DFT results

r2SCAN+rVV10 gives the reaction B-N + HF → B-F + H-N of one molecule with one B-N bond in a-SiBCN (8 at.% H, Si28B24N54C8H10 supercell) (at one 1.44 Å bond picked for a low transition state, with the attacked B bonded to 3 N, and the leaving N to 1 H, 1 B and 1 Si at angles of 116° and 118° to the bond, at the transition state) (remark: the glass is a bond-switching model; the highest of 2 saddles; the attacked bond doesn't fully break) a Bader atomic charge Q of the attacked boron centre of 2.27 e, an AIM charge on the departing nitrogen atom of -1.86 e, an atoms-in-molecules (AIM) net charge of the molecule's fluorine of -0.78 e and a Bader charge on the transferred H atom of 0.66 e.